Bi2Te2S(0001)/GdNbO4(010) stack by r²SCAN+rVV10 with HSE06 band edges (remark: 4f levels left out) => valence-band edge of Bi2Te2S above that of GdNbO4 2.77 eV, conduction-band edge of Bi2Te2S above that of GdNbO4 -2.18 eV
LaOF(101)/Li2CN2(101) stack by r²SCAN+rVV10 with HSE06 band edges => valence-band edge of LaOF above that of Li2CN2 -1.45 eV, conduction-band edge of LaOF above that of Li2CN2 0.0264 eV
CH on PtS2 by r²SCAN+rVV10 with HSE06 band edges => conduction-band edge of CH above that of PtS2 3.18 eV
Pt2Si(112) grown on CdZnTe2(100) [zincblende (110)] by r²SCAN+rVV10 => shortest nearest-neighbour distance across the interface 2.66 Å, interfacial dipole energy 0.792 eV
MgB2O4 (space group C2/c, no. 15) by r2SCAN meta-GGA => theoretical band-gap energy 7.64 eV
P63/mmc WSe2(0001) on P-3m1 Ba5Ta4O15(0001) by r²SCAN+rVV10 => interfacial work of separation 0.382 J/m², shortest nearest-neighbour distance across the interface 3.45 Å, interfacial dipole energy 0.364 eV
Zr3Pd electrode on SiO2 by r2SCAN meta-GGA (remark: a learned potential made the glass) => effective work function of the metal on the dielectric 3.71 eV, separated-electrode WF 3.40 eV, work of separation with slabs frozen at the interface geometry 2.53 J/m²
BaTiO3/PbSnO3, (001) orientation, at the in-plane lattice constant of BaTiO3 by a dielectric-dependent hybrid with spin–orbit coupling (remark: this method failed a lab check: barrier for electrons) => conduction-band edge of PbSnO3 above that of BaTiO3 0.205 eV
Cu3Al(100) deposited on Cs2P3(001) by r²SCAN+rVV10 with HSE06 band edges (remark: this method failed a lab check: a barrier's change between two metals on one substrate) => ΦBn 1.33 eV, ΦBp 0.0603 eV
As2Se3(010)/Ca2SiO4(100) stack by r²SCAN+rVV10 with HSE06 band edges => valence-band edge of As2Se3 above that of Ca2SiO4 0.641 eV, conduction-band edge of As2Se3 above that of Ca2SiO4 -3.32 eV
Pnma NdRhO3(100) on I-42d CuInS2(110) by r²SCAN+rVV10 => interfacial work of separation 1.76 J/m², shortest nearest-neighbour distance across the interface 2.18 Å, interfacial dipole energy -0.346 eV
Ga0.875In0.125N/In0.125Al0.25Ga0.625N, (0001) orientation, at the in-plane lattice constant of GaN by HSE06 with spin–orbit coupling (remark: this method failed a lab check: barrier for holes) => valence-band edge of Ga0.875In0.125N above that of In0.125Al0.25Ga0.625N 0.196 eV
I4/mmm TiAl3(112) on I-42d CuBS2(101) by r²SCAN+rVV10 => shortest nearest-neighbour distance across the interface 2.35 Å, interfacial dipole energy -0.112 eV
MoB2(10-14) grown on tetragonal MoO2(100) by r²SCAN+rVV10 => interfacial work of separation 1.87 J/m², shortest nearest-neighbour distance across the interface 1.46 Å, Φ(MoB2) − Φ(MoO2) -1.38 eV
ordered ZnSe0.75S0.25(11-23) (space group R3m, no. 160) by r2SCAN meta-GGA => surface formation energy 0.59 J/m²
Na0.5K0.5TaO3/YScO3, (001) orientation, at the in-plane lattice constant of Ba0.5Pb0.5TiO3 by a dielectric-dependent hybrid with spin–orbit coupling => valence-band edge of Na0.5K0.5TaO3 above that of YScO3 -0.122 eV, theoretical energy gap of Na0.5K0.5TaO3 3.91 eV, theoretical energy gap of YScO3 6.64 eV
TiGa3(101) grown on MgTe2O5(010) by r²SCAN+rVV10 (remark: this method failed a lab check: work of separation) => interfacial work of separation 2.01 J/m²
InGaP2(001)/Yb3Ge5 interface by r²SCAN with HSE06 band edges (remark: this method failed a lab check: a barrier's change between two contacts on one III–V crystal; this method failed a lab check: a barrier's change between two nitrides or other such compounds on Si or Ge) => ΦBn 0.268 eV, ΦBp 1.47 eV
Au(110) grown on NdScO3(100), fit 2 by r²SCAN+rVV10 (remark: this method failed a lab check: work of separation) => interfacial work of separation 1.12 J/m²
InAl2P3 (space group Imm2, no. 44) by r²SCAN+rVV10 => B0 85 GPa
HfZrN2 (space group P4/mmm) by r2SCAN meta-GGA => shear modulus 163 GPa, elastic modulus (E) 409 GPa
FePt(100) deposited on YNiBi(110) by r²SCAN+rVV10 with HSE06 band edges (remark: this method failed a lab check: a barrier's change between two metals on one substrate) => ΦBn 0.261 eV, ΦBp -0.0416 eV
Pt(111) grown on Nd(0001) by r²SCAN+rVV10 => interfacial work of separation 4.66 J/m², shortest nearest-neighbour distance across the interface 2.66 Å, Φ(Pt) − Φ(Nd) 2.50 eV
2D heterostructure BN/PtSeS by r²SCAN+rVV10 with HSE06 band edges => conduction-band edge of BN above that of PtSeS 3.52 eV